Relaxed structures from a DFT study of MoO2I2 adsorbed on Mo(321) precovered with 16.2 B per nm²

They can include metastable forms and reference structures, such as a clean host or a free molecule. Learned potentials proposed many of the starting structures, and made any amorphous part.

A slab (B18I2Mo67O2), relaxed in rev-vdW-DF2 with the first 30 atoms held:
89
Lattice="9.9571 0 0 -1.9914 11.1768 0 0 0 27.5" pbc="T T F"
Mo 0 0 6
Mo 7.966 1.863 6
Mo 5.974 3.726 6
Mo 3.983 5.588 6
Mo 1.991 7.451 6
Mo 0 9.314 6
Mo 2.987 0.532 6.841
Mo 0.996 2.395 6.841
Mo 8.961 4.258 6.841
Mo 6.97 6.121 6.841
Mo 4.978 7.983 6.841
Mo 2.987 9.846 6.841
Mo 5.974 1.065 7.683
Mo 3.983 2.927 7.683
Mo 1.991 4.79 7.683
Mo 0 6.653 7.683
Mo 7.966 8.516 7.683
Mo 5.974 10.379 7.683
Mo 8.961 1.597 8.525
Mo 6.97 3.46 8.525
Mo 4.978 5.322 8.525
Mo 2.987 7.185 8.525
Mo 0.996 9.048 8.525
Mo -0.996 10.911 8.525
Mo 3.983 0.266 9.366
Mo 1.991 2.129 9.366
Mo 0 3.992 9.366
Mo 7.966 5.854 9.366
Mo 5.974 7.717 9.366
Mo 3.983 9.58 9.366
Mo 6.965 0.814 10.196
Mo 4.984 2.668 10.189
Mo 2.992 4.503 10.17
Mo 0.995 6.379 10.189
Mo -0.974 8.255 10.212
Mo 6.994 10.124 10.205
Mo 4.028 6.933 10.981
Mo 0.003 1.32 11.055
Mo 7.95 3.182 11.076
Mo 5.997 5.051 11.067
Mo 2.026 8.77 11.079
Mo 0.015 10.61 11.113
Mo 2.971 1.847 11.864
Mo 8.961 5.535 11.913
Mo 7.072 7.486 11.871
Mo 5.007 9.364 11.872
Mo 2.962 11.167 11.908
Mo 0.986 3.67 11.98
Mo 2.052 6.003 12.603
Mo 7.934 0.467 12.716
Mo 3.95 4.278 12.71
Mo 5.9 2.374 12.75
Mo 0.081 7.835 12.78
Mo 8.058 9.779 12.807
Mo 5.06 6.827 13.39
Mo 0.753 1.125 13.582
Mo 8.652 2.926 13.573
Mo 6.792 4.929 13.647
Mo 2.982 8.449 13.571
Mo 0.945 10.406 13.767
Mo 3.588 1.828 14.343
Mo 5.842 9.175 14.338
Mo 3.69 11.028 14.338
B 0.795 3.21 14.367
Mo -0.068 5.253 14.386
Mo 7.91 7.257 14.393
B 3.348 6.307 14.572
B 1.664 6.828 14.725
B 7.21 1.547 14.769
B 5.11 3.598 14.826
B 4.627 5.205 14.775
B 7.343 10.86 14.847
B 6.789 3.144 14.856
B 1.215 8.51 14.874
B -0.456 8.871 14.882
B 5.594 1.994 15.127
B 0.092 7.302 15.134
B -0.922 10.541 15.149
B 7.722 0.015 15.179
Mo 2.535 4.322 15.217
B 7.884 9.3 15.259
B 2.135 0.596 15.362
B 8.879 1.319 15.4
B 1.761 2.238 15.45
O 9.247 1.883 16.608
I 8.579 5.157 16.982
Mo 0.703 3.079 17.126
I 2.44 5.281 17.768
O 1.506 2.293 18.376

A slab (B18I2Mo67O2), relaxed in rev-vdW-DF2 with the first 30 atoms held:
89
Lattice="9.9571 0 0 -1.9914 11.1768 0 0 0 27.5" pbc="T T F"
Mo 0 0 6
Mo 7.966 1.863 6
Mo 5.974 3.726 6
Mo 3.983 5.588 6
Mo 1.991 7.451 6
Mo 0 9.314 6
Mo 2.987 0.532 6.841
Mo 0.996 2.395 6.841
Mo 8.961 4.258 6.841
Mo 6.97 6.121 6.841
Mo 4.978 7.983 6.841
Mo 2.987 9.846 6.841
Mo 5.974 1.065 7.683
Mo 3.983 2.927 7.683
Mo 1.991 4.79 7.683
Mo 0 6.653 7.683
Mo 7.966 8.516 7.683
Mo 5.974 10.379 7.683
Mo 8.961 1.597 8.525
Mo 6.97 3.46 8.525
Mo 4.978 5.322 8.525
Mo 2.987 7.185 8.525
Mo 0.996 9.048 8.525
Mo -0.996 10.911 8.525
Mo 3.983 0.266 9.366
Mo 1.991 2.129 9.366
Mo 0 3.992 9.366
Mo 7.966 5.854 9.366
Mo 5.974 7.717 9.366
Mo 3.983 9.58 9.366
Mo 6.965 0.815 10.195
Mo 4.986 2.666 10.186
Mo 2.988 4.502 10.174
Mo 0.995 6.37 10.194
Mo -0.969 8.249 10.21
Mo 6.994 10.127 10.202
Mo 0.004 1.323 11.049
Mo 4.022 6.935 10.981
Mo 7.956 3.187 11.08
Mo 6 5.054 11.059
Mo 2.024 8.769 11.082
Mo 0.018 10.605 11.111
Mo 2.971 1.842 11.852
Mo -0.987 5.532 11.917
Mo 7.072 7.487 11.864
Mo 5.001 9.368 11.868
Mo 2.958 11.168 11.911
Mo 0.988 3.675 12.019
Mo 2.054 6.012 12.618
Mo 7.934 0.469 12.712
Mo 5.896 2.381 12.744
Mo 3.965 4.281 12.693
Mo 0.088 7.818 12.796
Mo 8.056 9.783 12.789
Mo 5.063 6.834 13.389
Mo 0.763 1.111 13.568
Mo 8.648 2.928 13.567
Mo 6.797 4.943 13.639
Mo 2.979 8.447 13.582
Mo 0.937 10.41 13.776
Mo 3.586 1.83 14.337
Mo 7.909 7.27 14.348
Mo 5.837 9.179 14.332
Mo 3.692 11.032 14.337
B 0.792 3.175 14.386
Mo -0.042 5.221 14.493
B 3.35 6.329 14.6
B 7.208 1.553 14.76
B 5.102 3.599 14.794
B 4.645 5.225 14.773
B 1.67 6.835 14.763
B 7.344 10.861 14.831
B 6.786 3.157 14.857
B 1.207 8.515 14.884
B -0.46 8.877 14.883
B 5.595 1.997 15.115
B 7.724 0.019 15.171
Mo 2.606 4.274 15.158
B 0.08 7.306 15.166
B 7.88 9.302 15.243
B -0.927 10.544 15.154
B 2.13 0.599 15.389
B 8.89 1.314 15.372
B 1.758 2.22 15.456
O -0.62 4.869 16.448
O 9.246 1.915 16.56
Mo 0.415 3.462 16.837
I 2.739 4.631 17.833
I -0.115 2.979 19.456

A slab (B18I2Mo67O2), relaxed in rev-vdW-DF2 with the first 30 atoms held:
89
Lattice="9.9571 0 0 -1.9914 11.1768 0 0 0 27.5" pbc="T T F"
Mo 0 0 6
Mo 7.966 1.863 6
Mo 5.974 3.726 6
Mo 3.983 5.588 6
Mo 1.991 7.451 6
Mo 0 9.314 6
Mo 2.987 0.532 6.841
Mo 0.996 2.395 6.841
Mo 8.961 4.258 6.841
Mo 6.97 6.121 6.841
Mo 4.978 7.983 6.841
Mo 2.987 9.846 6.841
Mo 5.974 1.065 7.683
Mo 3.983 2.927 7.683
Mo 1.991 4.79 7.683
Mo 0 6.653 7.683
Mo 7.966 8.516 7.683
Mo 5.974 10.379 7.683
Mo 8.961 1.597 8.525
Mo 6.97 3.46 8.525
Mo 4.978 5.322 8.525
Mo 2.987 7.185 8.525
Mo 0.996 9.048 8.525
Mo -0.996 10.911 8.525
Mo 3.983 0.266 9.366
Mo 1.991 2.129 9.366
Mo 0 3.992 9.366
Mo 7.966 5.854 9.366
Mo 5.974 7.717 9.366
Mo 3.983 9.58 9.366
Mo 6.962 0.796 10.196
Mo 4.991 2.638 10.168
Mo 2.98 4.517 10.158
Mo 1.005 6.385 10.192
Mo -0.984 8.257 10.203
Mo 6.983 10.133 10.222
Mo 6.012 5.053 11.01
Mo 4.021 6.936 11.022
Mo 0.007 1.329 11.066
Mo 7.957 3.164 11.054
Mo 2.022 8.78 11.083
Mo 0.01 10.619 11.104
Mo 2.989 1.837 11.837
Mo -0.972 5.577 11.886
Mo 7.035 7.509 11.891
Mo 5.002 9.312 11.898
Mo 2.987 11.151 11.94
Mo 0.995 3.679 12
Mo 4.006 4.196 12.594
Mo 2.092 6.023 12.633
Mo 7.963 0.433 12.771
Mo 5.926 2.381 12.753
Mo 0.136 7.853 12.761
Mo 8.096 9.748 12.806
Mo 6.85 4.923 13.493
Mo 5 6.661 13.474
Mo 0.764 1.191 13.642
Mo 8.658 3.023 13.566
Mo 2.993 8.453 13.74
Mo 0.916 10.445 13.721
Mo 3.661 1.774 14.345
Mo -0.101 5.306 14.33
Mo 3.71 11.087 14.406
Mo 7.892 7.234 14.463
Mo 5.772 9.152 14.451
B 0.714 3.266 14.552
B 3.247 6.426 14.701
B 8.859 1.26 14.837
B 7.224 1.637 14.818
B 6.736 3.257 14.848
B 5.036 3.683 14.765
Mo 2.668 4.29 14.772
B 1.606 6.863 14.765
B 1.129 8.553 14.812
B -0.509 8.898 14.813
B 7.335 10.835 14.783
B 7.747 0.072 15.12
B 0.058 7.339 15.128
B -0.929 10.552 15.126
B 5.621 2.068 15.161
B 1.829 2.28 15.339
B 7.858 9.305 15.28
B 2.129 0.633 15.371
B 4.523 5.415 15.513
Mo 6.19 7.386 16.513
I 3.764 9.09 16.558
O 5.01 5.84 16.725
I 8.287 5.416 16.839
O 6.809 8.315 17.793

A slab (B18I2Mo67O2), relaxed in rev-vdW-DF2 with the first 30 atoms held:
89
Lattice="9.9571 0 0 -1.9914 11.1768 0 0 0 27.5" pbc="T T F"
Mo 0 0 6
Mo 7.966 1.863 6
Mo 5.974 3.726 6
Mo 3.983 5.588 6
Mo 1.991 7.451 6
Mo 0 9.314 6
Mo 2.987 0.532 6.841
Mo 0.996 2.395 6.841
Mo 8.961 4.258 6.841
Mo 6.97 6.121 6.841
Mo 4.978 7.983 6.841
Mo 2.987 9.846 6.841
Mo 5.974 1.065 7.683
Mo 3.983 2.927 7.683
Mo 1.991 4.79 7.683
Mo 0 6.653 7.683
Mo 7.966 8.516 7.683
Mo 5.974 10.379 7.683
Mo 8.961 1.597 8.525
Mo 6.97 3.46 8.525
Mo 4.978 5.322 8.525
Mo 2.987 7.185 8.525
Mo 0.996 9.048 8.525
Mo -0.996 10.911 8.525
Mo 3.983 0.266 9.366
Mo 1.991 2.129 9.366
Mo 0 3.992 9.366
Mo 7.966 5.854 9.366
Mo 5.974 7.717 9.366
Mo 3.983 9.58 9.366
Mo 6.958 0.809 10.196
Mo 4.981 2.667 10.192
Mo 2.985 4.501 10.165
Mo 0.995 6.358 10.206
Mo -0.978 8.239 10.221
Mo 6.994 10.116 10.207
Mo 7.944 3.192 11.023
Mo 4.042 6.924 10.989
Mo -0.007 1.331 11.05
Mo 6.004 5.043 11.063
Mo 2.018 8.775 11.063
Mo 0.011 10.61 11.1
Mo 2.968 1.837 11.815
Mo 8.96 5.511 11.931
Mo 7.08 7.458 11.9
Mo 5.007 9.338 11.863
Mo 2.962 11.165 11.899
Mo 0.99 3.69 12.105
Mo 2.075 6.039 12.582
Mo 7.924 0.446 12.703
Mo 3.995 4.278 12.708
Mo 5.921 2.387 12.791
Mo 0.083 7.814 12.801
Mo 8.053 9.797 12.785
Mo 5.073 6.8 13.427
Mo 8.62 2.895 13.516
Mo 0.75 1.129 13.582
Mo 2.997 8.447 13.552
Mo 0.923 10.423 13.733
Mo 6.762 4.908 13.796
Mo 3.578 1.78 14.277
Mo 5.852 9.175 14.324
Mo 3.669 10.985 14.334
B 0.616 3.169 14.495
Mo -0.043 5.298 14.528
Mo 7.926 7.307 14.471
B 7.14 1.518 14.744
B 3.36 6.374 14.653
B 1.691 6.916 14.682
B 4.986 3.544 14.849
B 4.564 5.182 14.832
B 7.335 10.88 14.811
Mo 2.464 4.271 14.93
B 1.239 8.578 14.871
B -0.45 8.921 14.856
B 5.51 1.925 15.134
B 6.661 3.107 15.098
B 7.701 0.007 15.172
B 0.137 7.381 15.173
B 7.887 9.333 15.249
B -0.927 10.571 15.152
B 1.766 2.236 15.337
B 2.119 0.619 15.375
B 8.854 1.286 15.415
O 7.951 5.552 15.434
Mo 8.506 3.594 16.064
O 9.161 1.896 16.648
I 0.933 4.968 17.307
I 6.836 4.08 18.147
